Formula	Space group	System	Method	Remark	Result
BiRuO$_{4}$	Cmcm, orthorhombic	-	PBEsol	-	magnetization M 0.1 μ_B/atom
tricobalt boride (Co$_{3}$B)	Pnma, orthorhombic	(1 0 0)-oriented surface, 7.6 Å film	r2SCAN+rVV10	-	DOS within ~0.2 eV of E$_{F}$ 0.740 states/eV per atom; spin polarization P close to the Fermi level -51.56 %; maximum atom-resolved spin moment 1.903 Bohr magnetons
In$_{6}$Ga$_{12}$As$_{3}$Bi$_{2}$Sb$_{13}$	P31m, trigonal	middle pair	sX-LDA	-	computed energy gap between occupied and unoccupied states 0.000 eV
Sn$_{2}$CuSb$_{3}$	Cc, monoclinic	In at the Sn position (InSn) (site 2 of 2), 1 in 12	r²SCAN	-	unit-cell parameter a 7.761 Å; lattice parameter b 13.42 Å; lattice constant c 7.733 Å; doped-site bond distance d$_{avg}$, averaged over the 4 nearest neighbours 2.837 Å; ΔV/V (per-atom volumes) -0.333 %
LaCa$_{3}$Ge$_{2}$	Pmc2$_{1}$, orthorhombic	(1 1 0)-oriented surface, 8.5 Å film	HSE06	doubtful: it includes the strain energy of another functional's geometry	surface energy per unit area 0.8 J/m²
Ni$_{2}$Nb$_{3}$	I4/mmm, tetragonal	-	MACE-MPA-0 (machine-learned potential)	-	bulk modulus 173 GPa
Ir$_{6}$TiMg$_{5}$	Immm, orthorhombic	(0 0 1)-oriented surface, 6.5 Å film	r²SCAN	-	work function φ 4.4 eV
SnAgNi$_{2}$	-	(100)-cut slab, about 9 Å thick ({0001} on the underlying hexagonal axes), with Bi for the outermost Sn	HSE12	-	computed electronic band gap 0.0 eV
In$_{3}$ScS$_{6}$	P2$_{1}$/m, monoclinic	neutral missing In atom (VIn) (site 2 of 3), 40-atom cell	PBEsol	-	avg. 1NN radial relaxation around the defect (+ outward, − inward) 0.065 Å; largest displacement magnitude among host-lattice atoms 0.510 Å
NiNbZrP	P2$_{1}$/m, monoclinic	(0 1 0)-oriented surface, 7.1 Å film	TM	-	work function φ 3.8 eV
Bi$_{2}$STeI$_{2}$	Pm, monoclinic	-	rVV10	-	bulk modulus 20 GPa
Mg2LaPt2	I4/mmm	(100) surface, 4.1 Å film	r²SCAN	doubtful	DOS within ~0.2 eV of E$_{F}$ 0.527 states/eV per atom
Sc4Ru3Si	P4/mmm	neutral Ru-on-Si antisite, 32-atom cell, from the pure elements	MACE-MPA-0 (machine-learned potential)	-	defect formation energy 0.6 eV
SnPb$_{4}$SSe$_{4}$	I4/m, tetragonal	(1 1 0)-oriented surface, 13.5 Å film	HSE06	-	ionisation energy 4.7 eV
lithium oxide (Li$_{2}$O)	Fm-3m, cubic	(3 1 1)-oriented surface, 9.7 Å film	LDA	-	ionisation energy 4.5 eV
Sc4GeO8	C2/m	(100) surface, 15.1 Å film	HSE06	-	EA 4.3 eV